Computed values

crystal & space group & system & method & remark & result \\
\hline
MoF6 + SiH3N(CH3)2 → Mo(N(CH3)2)F5 + SiH3F (ligand exchange, gas phase) & - & - & transition-state theory with Eckart tunneling on PW6B95-D3(BJ)//ωB97X-D3(BJ) & not checked against measurements; overstated, as the saddle lies below the reactants & log10 of the rate constant in cm³ molecule⁻¹ s⁻¹ (100 °C, high-pressure limit) -15.4; log10 of the rate constant in cm³ molecule⁻¹ s⁻¹ (200 °C, high-pressure limit) -15.6; log10 of the rate constant in cm³ molecule⁻¹ s⁻¹ (300 °C, high-pressure limit) -15.6; log10 of the rate constant in cm³ molecule⁻¹ s⁻¹ (400 °C, high-pressure limit) -15.6 \\
reaction RuCp(CO)* → Ru(Cp)* + CO* on Ru(0001) & - & - & RPBE//rev-vdW-DF2 & - & activation barrier from the adsorbed reactant 0.13 eV \\
gas-phase ion-pair formation e⁻ + Ir(acac)(chd) → Ir(chd)⁺ + acac⁻ + e⁻ & - & acac: acetylacetonato, chd: 1,3-cyclohexadiene & r²SCAN-D4//ωB97X-D3(BJ) & not checked against measurements & thermochemical threshold energy at 0 K 8.62 eV \\
In-Ga-Zn oxide (amorphous, 1:1:4 metal atomic ratio) & - & H that isn't a hydroxyl's at interstitial H (charge 0; with a neutral H atom or a hole on O) & r2SCAN meta-GGA & a learned potential made the glass; such forms are almost never the stable ones; most sites ionize in HSE06 & isotropic ¹H hyperfine coupling (mean over 8 sites) 671 MHz; isotropic ¹H hyperfine coupling (lowest of 8 sites) 405 MHz; isotropic ¹H hyperfine coupling (highest of 8 sites) 981 MHz; scatter (1σ) of the isotropic ¹H hyperfine coupling (over 8 sites) 200 MHz \\
the gas-phase reaction Ru(C2H5)Cp(CO)2 + SiF(OSiH3)3 → RuCpF(CO)2 + Si(OSiH3)3(CH2CH3) & - & second reactant: a molecular model of a fluoride; surface modeled: silica & transition-state theory with Eckart tunneling on PW6B95-D3(BJ)//ωB97X-D3(BJ) & not checked against measurements; part of the path wasn't followed, so the barrier may be higher & log10 of the rate constant in cm³ molecule⁻¹ s⁻¹ (100 °C, high-pressure limit) -43.7; log10 of the rate constant in cm³ molecule⁻¹ s⁻¹ (200 °C, high-pressure limit) -38.0; log10 of the rate constant in cm³ molecule⁻¹ s⁻¹ (300 °C, high-pressure limit) -34.3; log10 of the rate constant in cm³ molecule⁻¹ s⁻¹ (400 °C, high-pressure limit) -31.7 \\
CH3(a) → CH2(a) + H(a) on the Ir(211) facet & - & - & harmonic transition-state theory on RPBE//rev-vdW-DF2 & - & log10 of the forward rate constant in s⁻¹ (200 °C) 12.0; log10 of the forward rate constant in s⁻¹ (300 °C) 12.2; log10 of the forward rate constant in s⁻¹ (400 °C) 12.4; log10 of the backward rate constant in s⁻¹ (300 °C, per site at unit coverages) 8.1 \\
amorphous Ta2O5 with 4.7 OH per nm² & - & reaction Ru(tmm)(CO)3 → Ru(tmm)(CO)2* + CO (Ru(tmm)(CO)3 = tricarbonyl(trimethylenemethane)ruthenium), 1.27 nm² cell, gas at 10 Pa & transition-state theory on ωB97M-V//r²SCAN+rVV10 & r2SCAN+rVV10 missed its lab check on sticking probabilities; one patch of a glass that a learned potential made; the slab has a lower form & log10 of the net rate per site in s⁻¹, ignoring competing reactions (150 °C) -9.1; log10 of the net rate per site in s⁻¹, ignoring competing reactions (250 °C) -7.6; log10 of the net rate per site in s⁻¹, ignoring competing reactions (350 °C) -6.5; log10 of the net rate per site in s⁻¹, ignoring competing reactions (450 °C) -5.7 \\
gas-phase dissociation Pt(CO)2(SMe2)⁺ → Pt(CO)(SMe2) + CO⁺ & - & - & ωB97M-V//ωB97X-D3(BJ) & not checked against measurements & dissociation energy at 0 K 7.76 eV \\
α-quartz silica & P3_221, no. 154 & Mg_{Si}-B_{Si} complex, charge 0, C1 symmetry, local vibrational mode: the 2nd highest of 4 & HSE06 at r²SCAN's lattice & its lab check passed, but had no case like this & harmonic wavenumber 1361 cm-1 \\
amorphous TiO2 with 4.1 OH per nm² & - & reaction O-H* + MoO2Cl2 → O-MoO2Cl* + HCl, 1.46 nm² cell & r²SCAN+rVV10 & one patch of a glass that a learned potential made & H-Cl distance at the transition state (a bond that the reaction forms) 1.45 Å; Mo-O distance at the transition state (a bond that the reaction forms) 2.04 Å; O-H distance at the transition state (a bond that the reaction breaks) 1.35 Å; Mo-Cl distance at the transition state (a bond that the reaction breaks) 3.34 Å; lower bound on the transition state's imaginary frequency 444 cm-1; zero-point correction to the transition-state energy (relative to the separated reactants) -0.09 eV \\
hydrogenated amorphous silicon, with 10% H (modelled as H12Si108) & - & reaction Si-H + H2 → Si-H + H2 of one molecule with one Si-H bond, at one 1.49 Å bond picked as typical, with the attacked Si bonded to 1 H and 3 Si, and the leaving H to 1 Si & transition-state theory on r²SCAN+rVV10 & not checked against measurements; a learned potential made the glass; other bonds change too; some cells of the glass have a lower form; no tunnelling or back reaction & log10 of the rate per bond in s⁻¹ (in equilibrium with the gas at 1 bar, 400 °C) -11.8; log10 of the rate per bond in s⁻¹ (in equilibrium with the gas at 1 bar, 900 °C) -3.8 \\
the gas-phase dissociation WOF4 → WF4 + O & - & - & PBE0-D3(BJ)//ωB97X-D3(BJ) & not checked against measurements & bond dissociation energy at 0 K 7.11 eV \\